Task: estimate the r²SCAN result for Cu [Fm-3m, No. 225] (sheared along [11-2] on the (111) plane with hydrostatic pressure held at 8 GPa, remaining stresses relaxed, stress and strain referenced to the hydrostatically compressed crystal).
Answer: interatomic distance of the Cu-Cu neighbours stretched most by the load at 12.2% strain in shear 2.618 Å, interatomic distance of the Cu-Cu neighbours stretched most by the load at 14% strain in shear 2.637 Å and interatomic distance of the Cu-Cu neighbours stretched most by the load at 17.5% strain in shear 2.675 Å